Computed values

At the r²SCAN+rVV10 level, a monolayer of AlInTe₃ adopting the α-In₂Se₃ structure, layer sequence Te–In–Te–Al–Te from top to bottom (fixed-lattice homogeneous reversal starting from fourfold metal below and sixfold above, s the path length over all atoms, polar form whose fourfold metal lies below) (remark: not checked against measurements) shows a vacuum-to-vacuum electrostatic potential step (top minus bottom, s = 0.36 Å) of -1.10 V, a vacuum-to-vacuum electrostatic potential step (top minus bottom, s = 0.82 Å) of -0.97 V, a vacuum-to-vacuum electrostatic potential step (top minus bottom, s = 1.31 Å) of -0.80 V, a vacuum-to-vacuum electrostatic potential step (top minus bottom, s = 1.71 Å) of -0.61 V, a vacuum-to-vacuum electrostatic potential step (top minus bottom, s = 2.19 Å) of -0.35 V and a vacuum-to-vacuum electrostatic potential step (top minus bottom, s = 2.62 Å) of -0.12 V. At the r²SCAN ΔSCF on r²SCAN+rVV10 geometries level, a surface Hf atom (bonded to 4 O and 2 F, and to O of the adsorbate; 1.0 Å below the adsorbate-free surface's top heavy atom) beside intact adsorbed acetic acid on HfO₂(001) (monoclinic, fluorinated, bridging F: 7.6 nm⁻²) (adsorbed at a surface density of 0.95 × 10¹⁴ per cm²) (remark: its lab check passed, but had no case like this; one of several forms of this termination; the surface is metastable, as it has a lower form; its calibration, in a metal, may not carry over; less sure for a transition metal in a compound) shows a Hf 4f7/2 core ionization energy (relative to the vacuum level of the surface with no adsorbate, calibrated using one experimental peak) of 22.85 eV. According to PBEsol ΔSCF on r²SCAN+rVV10 geometries, a C atom (in C12H30N3Ti; bonded to 3 H and C; one of 6 alike) of the adsorbed product of the step O-H* + Ti(NEt2)4 → O-Ti(NEt2)3* + HNEt2 on surface-hydroxylated anatase TiO₂(001) (4.7 OH_t/nm²) (adsorbed at a surface density of 0.78 × 10¹⁴ per cm²) (remark: not checked against measurements; the real surface's full reconstruction is left out; the product may have lower forms) has a core-level C 1s binding-energy shift (relative to C bonded to 3 H and C in gaseous Ti(NEt2)4) of -0.21 eV. At the HSE06 on r²SCAN geometries level, a Ga atom (bonded to 4 O at 1.77 to 1.95 Å) in amorphous Ga₂O₃ (pristine, quenched model 7) (remark: such values missed their lab check; a learned potential made the glass; the sign means little, as η is near 1) shows a ⁷¹Ga quadrupole coupling C_Q (eQV_zz/h) of -24.6 MHz. According to r2SCAN, a free-standing [100] nanowire (d = 1.34 nm) of Ru₂Al₃ in I4/mmm, tetragonal (32 atoms per unit cell, composition Al₁₉Ru₁₃) (remark: magnetic here, unlike the bulk, perhaps spuriously; its moments gain little, and may vanish with more k-points; another spin state competes) has a maximum atomic magnetic moment of 0.25 μ_B, a minimum local magnetic moment (negative if antiparallel to the largest) of -0.22 μ_B and a sum of local magnetic moments per 32-atom cell of 0.02 μ_B. According to r2SCAN, a substitutional Tc atom in diamond cubic silicon in Fd3̄m, cubic (net magnetization 1 μB (q = 0), 0 μB (q = -1)) (remark: such values missed their lab check) has a structural relaxation energy of the q = 0 state from the atomic positions of the q = -1 state of 0.05 eV, a Huang–Rhys factor on the q = 0 potential energy surface, starting from the q = -1 structure of 1.5, a ħΩ (charge 0, 0/-1 configuration coordinate) of 35 meV, a structural relaxation energy of the q = -1 state from the atomic positions of the q = 0 state of 0.06 eV, a Huang–Rhys factor on the q = -1 potential energy surface, starting from the q = 0 structure of 1.5 and a ħΩ (charge -1, 0/-1 configuration coordinate) of 37 meV. According to r²SCAN+rVV10, one HCl molecule in a-TiSi₂O₆ (at one cell's bottleneck, in a ring of 3 Ti, 3 Si and 6 O atoms, centred 2.05 Å from the nearest atom of the undisturbed glass, closest contact H to O 2.16 Å) (remark: not checked against measurements; a learned potential made the glass; for the intact gas, which may also react with the glass) has a permeation barrier (highest point on the lowest-barrier path through the glass, relative to the free gas) of 1.51 eV, an energy barrier for diffusion along the easiest path through the glass (highest point minus lowest-energy site) of 1.97 eV and a zero-point energy correction to the permeation barrier of 0.08 eV. At the HSE06 level, N substituting for O paired with W substituting for Hf in HZO in Pc, monoclinic (polar orthorhombic phase, Hf and Zr in alternate (001) planes, charge 0, spin 1/2, on the O site with 2 Hf and 1 Zr at a mean 2.11 Å, about C1 symmetry, nucleus: W with 1 N at 1.77 Å and 5 O at 1.99 to 2.30 Å, part of the defect and with the most spin) (remark: transition-metal guests' couplings missed their lab check; the orbital term is left out, and may be large; the isotropic part lacks core polarization; in a test radical the isotropic part was over 25% off the all-electron value) shows a ¹⁸³W anisotropic HFCC (A∥ − A_iso)/2 of -35.6 MHz. At the binary-encounter-Bethe (BEB) theory on G0W0 levels//ωB97X-D3(BJ) level, gaseous FeF2 (name: iron difluoride) (remark: not checked against measurements) shows a total ionisation cross section σ_ion for 12 eV electrons of 0.0190 Å², a total ionisation cross section σ_ion for 15 eV electrons of 0.239 Å², a total ionisation cross section σ_ion for 20 eV electrons of 1.32 Å², a total ionisation cross section σ_ion for 30 eV electrons of 3.04 Å², a total ionisation cross section σ_ion for 50 eV electrons of 4.81 Å² and a total ionisation cross section σ_ion for 70 eV electrons of 5.57 Å². At the r²SCAN-D4//rev-vdW-DF2 level, solid Re(C5H4NO)(CO)4 (C5H4NO has SMILES [O-]C=C1C=CC=N1) (molecular crystal, SG P21/c, 4 f.u./primitive cell) (remark: the same calculation in rev-vdW-DF2 missed its lab check on differences between like compounds; a free molecule wasn't fully relaxed) shows a ΔE_sub (static, no vibrations) of 92.4 kJ/mol, a Δ_subH at 298 K of 87.4 kJ/mol and a van der Waals (D4) contribution to the static-lattice sublimation energy of 58.5 kJ/mol. At the HSE06-D3//r²SCAN+rVV10 level, atomic N adsorbed on β-Si3N4(0001) with 6.0 Cl and 6.0 NH per nm² (coverage 0.67 per nm², reacted: NCl (with Cl from the surface, on Si)) (remark: not checked against measurements; other products may be lower) shows a reactive adsorption energy relative to the gas-phase molecule (negative = exothermic) of -1.65 eV. At the HISS level, Ir substituting for Ga in ZB gallium arsenide (net magnetization 2 μB (q = 0), 3 μB (q = -1)) (remark: the spin is unsure; such values missed their lab check) shows a vertical emission energy for radiative capture of an electron by the defect in charge state 0 of 0.68 eV, a vertical defect-to-conduction-band transition energy, initial charge -1 of 1.01 eV, a vertical transition energy for radiative hole capture, initial charge state -1 of 0.71 eV and a vertical photoionization energy for hole emission from charge state 0 of 1.04 eV. According to rev-vdW-DF2, SiH₃Cl adsorbed on a silicon-terminated Mo₃Si(110) slab precovered with 17.7 molybdenum atoms per nm² (A = 1.35 nm²) (remark: this method missed its lab check on clean surfaces; an adsorbed state may be short-lived; it may split as it lands) has an adsorption energy ΔE_ads (exothermic negative) of -0.84 eV. According to r²SCAN+rVV10, Sc,Mo-codoped polar orthorhombic Hf₀.₅Zr₀.₅O₂ (Pca2₁) with 12.5% Sc and 6.25% Mo on the cation sites (zero pressure, one Hf₁₃Zr₁₃Sc₄Mo₂O₆₄ SQS) has a CN_eff(Mo) of 5.2, a d_mean(Mo), bond length of 1.910 Å, a CN_eff(O) of 3.2 and a d_mean(O), bond length of 2.109 Å. At the LAK on r²SCAN geometries level, an O atom (bonded to 2 Ga and 1 Zn; 3.98 Å from the defect) at interstitial H (charge -1; as a hydroxyl; nearest metals Ga at 2.3 Å, Ga at 2.4 Å, Ga at 2.6 Å, Zn at 2.7 Å and Ga at 3.1 Å) in non-crystalline Ga-Zn oxide of metal composition Ga:Zn = 5:1 (remark: such values missed their lab check; a learned potential made the glass; metals trap two of the electrons) shows an electric quadrupole coupling constant C_Q of the O-17 nucleus of 4.99 MHz. According to r2SCAN, Cd substituting for Ga paired with a vacant Ga site in hexagonal gallium nitride (net magnetization 3 μB (q = -1), 2 μB (q = -2)) (remark: the spin is unsure; the pair isn't bound at some charges; from an extrapolated curve; such barriers missed their lab check, and real ones can be far lower) has a height of the crossing point above the initial-state minimum in the configuration coordinate diagram, hole capture at q = -2 of 0.77 eV. According to HISS, Mg substituting for Zr in m-zirconia (net magnetization 1 μB (q = +1), 0 μB (q = 0)) (remark: the same atoms are lower as another defect; the carrier changes its orbital on the way; such barriers missed their lab check, and real ones can be far lower) has a classical thermal barrier for electron capture from the 1D configuration-coordinate model, starting charge state +1 of 1.74 eV and an electron capture barrier from Marcus theory (initial charge state +1) of 1.84 eV. According to optB86b-vdW on r²SCAN geometries, In hopping between interstitial positions in rhodium silicide in Pnma, orthorhombic (lattice parameters b < a < c) (remark: not checked against measurements) has a migration energy along [010] of 2.05 eV, a 3D migration barrier of 2.12 eV and a formation energy of the highest transition state for In migration, referenced to bulk In of 5.71 eV. At the r²SCAN+rVV10 level, a bilayer of α-In2Se3-type In2Te3 (fourfold side down) in AbBcA CaAbC stacking (site order: bottom to top, uppercase = anion) (remark: not checked against measurements; rough, as the gap is nearly or fully closed; a layer's own planes slip at some shifts, so it may keep its form only by symmetry) shows an energy relative to the AbBcA BcCaB stacking of 7.81 meV per unit cell, an electrostatic potential jump from the vacuum below to the vacuum above of -1848.9 mV and an interlayer electron transfer (bottom to top) of -3.81 ×10¹² cm⁻². According to ωB97X-D3(BJ), the product complex of the gas-phase ligand exchange MoO2F2 + Al(N(CH3)2)3 → MoO2(N(CH3)2)F + Al(N(CH3)2)2F (in the singlet electronic state) has a Mo-F internuclear distance for the bond broken in going from reactants to products of 4.34 Å, a Mayer bond order for the molybdenum–fluorine bond that undergoes cleavage in the reaction of 0.00, an Al-N internuclear distance for the bond broken in going from reactants to products of 3.77 Å, a Mayer bond order for the aluminum–nitrogen bond that undergoes cleavage in the reaction of 0.00, a Mo–N distance (bond formed in the reaction) of 1.91 Å and a molybdenum-nitrogen bond order from Mayer analysis for the bond that the reaction forms of 1.07. According to ωB97M-V/SMD//B3LYP-D4, the aqueous cleavage of the Si-O bond of SiF3-OAl(OH)3⁻ (a cluster model of a silicate of Al) by OH⁻ (3 further explicit waters, etchant at 1 mol/L, associative path) (remark: this method missed its lab check; continuum solvation is poor at so high a charge; includes the metal's uptake of water; the metal may hold too few waters; forms with a further bridge, which can be much lower, were left out) has a Gibbs free energy change from the separated reactants to the fourth intermediate (an adduct) at 25 °C of 8.1 kJ/mol, a free energy of intermediate 5 (adduct) at 25 °C with respect to the separated reactants of -12.8 kJ/mol, a relative free energy of TS6 (Si-O scission, 25 °C, isolated reactants = 0) of 2.8 kJ/mol and a ΔG_PC relative to isolated reactants (T = 25 °C) of -29.6 kJ/mol. According to PW6B95-D3(BJ)//ωB97X-D3(BJ), the gas-phase WCl₅ + GeH₃ abstraction product complex before separation into WCl₄ and GeH₃Cl (S = 1) (remark: not checked against measurements; strong spin-orbit coupling is left out) has a ΔH(298 K) relative to separated reactants of -184.0 kJ/mol. According to HISS, interstitial H in amorphous In-Sn-Zn oxide (In:Sn:Zn = 4:1:1) (mean over sites) (remark: a learned potential made the glass; leaves out levels buried in the valence band, so may be too shallow) has an E_KS − E_CBM for the occupied H level, q = -1 of -2.20 eV. At the HSE06 level, a SH-treated Ga dangling bond (N3 back-bonded) near the Si₃N₄/GaN interface on the polar faces (0.6 Å inside GaN from interface 1, Si₃N₄/GaN on the (0001) Ga face) (remark: one site in one model; a lower structure may be missing; the passivant also bonds to other atoms; a nearby site is lower; a lower state of another sort isn't counted; its depth differs with its charge; this method missed its lab check) shows an E(+2/0) − E_V, with E_V of GaN of 1.02 eV.